DFT results

formula & symmetry & system & method & remark & result \\
\hline
cubic Cs3Sb & - & [110] axis strained by -3%, remaining dimensions unchanged & r2SCAN & - & E_strain 3.661 meV atom⁻¹; uniaxial stress (tension positive) -0.781 GPa \\
Ni6BSi2 & P-62m, no. 189 & +2.25% shear, axes [1-100] and [11-20] & SevenNet-l3i5 (machine-learned potential) & - & E_strain 1.038 meV atom⁻¹; τ 1.441 GPa \\
B1 ZnO & - & +1.5% shear, axes [110] and [001] & PBE & - & E_strain 0.579 meV atom⁻¹; τ 1.224 GPa \\
MgCdZnO3 & Cm & +1% biaxial strain in the (001) plane & MACE-MPA-0 (machine-learned potential) & - & E_strain 1.053 meV atom⁻¹; average in-plane normal stress (+ tensile, − compressive) 1.219 GPa \\
HfSnS4 & Cmmm & -2.4% biaxial strain in the (001) plane, other dimensions held & MACE-MPA-0 (machine-learned potential) & - & E_strain 13.25 meV atom⁻¹; average in-plane normal stress (+ tensile, − compressive) -4.143 GPa \\
Cs2TlBiBr6 & Fm-3m, no. 225 & -2.25% equibiaxial strain in (001) & PBE & - & E_strain 5.647 meV atom⁻¹; average in-plane normal stress (+ tensile, − compressive) -0.942 GPa \\
TiSSe & - & two-dimensional structure, ε_biax = +1.2% in plane & GFN1-xTB (tight binding) & - & E_strain 1.283 meV atom⁻¹; average in-plane stress σ_2D (+ tensile, − compressive) 0.552 N/m \\
ScVMo2 & P2/m, no. 10 & +1.5% equibiaxial strain in (010) & PET-MAD-S 1.6 (machine-learned potential) & - & E_strain 4.272 meV atom⁻¹; average in-plane normal stress (+ tensile, − compressive) 2.731 GPa \\
wurtzite SiGe & P63mc & +2.4% biaxial strain in the (11-20) plane & LAK & - & E_strain 14.39 meV atom⁻¹; average in-plane normal stress (+ tensile, − compressive) 4.247 GPa \\
ordered PbHf0.5Zr0.5O3 & R3m, no. 160 & [11-20] axis strained by +1%, remaining dimensions unchanged & PBEsol & - & E_strain 0.910 meV atom⁻¹; uniaxial stress (tension positive) 2.423 GPa \\
InAlNSb & R3m, no. 160 & -2.25% strain applied along the [1-100] axis & PET-MAD-S 1.6 (machine-learned potential) & - & E_strain 2.258 meV atom⁻¹; uniaxial stress (tension positive) -1.523 GPa \\
ordered Hf0.5Zr0.5N & P4/nmm, no. 129 & +2% equibiaxial strain in (001) & PBE & doubtful & E_strain 16.39 meV atom⁻¹ \\
ordered Ge0.3Si0.7 & Imm2, no. 44 & +1.6% equibiaxial strain in (001) & PBEsol & - & E_strain 5.070 meV atom⁻¹; average in-plane normal stress (+ tensile, − compressive) 2.394 GPa \\
Mg4SeTe3 & P3m1 & -1.5% biaxial strain in the (0001) plane, other dimensions held & PW91 & - & E_strain 3.895 meV atom⁻¹; average in-plane normal stress (+ tensile, − compressive) -1.370 GPa \\
HfZrTi2S8 & P3m1 & +3% biaxial strain in the (0001) plane & PBE+D3(BJ) & - & E_strain 16.52 meV atom⁻¹; average in-plane normal stress (+ tensile, − compressive) 4.513 GPa \\
Ge5Si7 & P3m1, no. 156 & -2% strain applied along the [1-100] axis & Tersoff (force field) & - & E_strain 3.804 meV atom⁻¹; uniaxial stress (tension positive) -2.870 GPa \\
BaAg2TiSe4 & I222, no. 23 & -1% equibiaxial strain in (010) & PET-MAD-S 1.6 (machine-learned potential) & - & E_strain 0.868 meV atom⁻¹; average in-plane normal stress (+ tensile, − compressive) -0.536 GPa \\
Zn4ZrP2As2 & P4/mmm, no. 123 & +2% equibiaxial strain in (001) & SevenNet-l3i5 (machine-learned potential) & - & E_strain 5.854 meV atom⁻¹; average in-plane normal stress (+ tensile, − compressive) 2.258 GPa \\
TlInBi2F8 & Cm & +0.5% uniaxial strain along [100] & PBE & - & E_strain -0.010 meV atom⁻¹; uniaxial stress (tension positive) 0.181 GPa \\
Co3Ge2S2 & R-3m, no. 166 & [0001] axis strained by +2.4%, remaining dimensions unchanged & PET-OMat-S (machine-learned potential) & - & E_strain 4.878 meV atom⁻¹; uniaxial stress (tension positive) 4.489 GPa \\
ordered Sr0.5Ca1.5HgSn & P-4m2, no. 115 & +1.5% strain applied along the [001] axis & PBE & doubtful & E_strain 1.303 meV atom⁻¹ \\
Al2O3 & R-3, no. 148 & -4.5% equibiaxial strain in (0001) & rigid-ion Morse (force field) & - & E_strain 76.22 meV atom⁻¹; average in-plane normal stress (+ tensile, − compressive) -33.73 GPa \\
Al3AsSb2 & P3m1, no. 156 & -1.5% equibiaxial strain in (11-20) & PBE0 & doubtful: it includes the strain energy of another functional's geometry & E_strain -0.190 meV atom⁻¹ \\
o-HfO2 & Pca21, no. 29 & +0.8% strain applied along the [100] axis & PET-OMat-S (machine-learned potential) & - & E_strain 0.645 meV atom⁻¹; uniaxial stress (tension positive) 2.265 GPa \\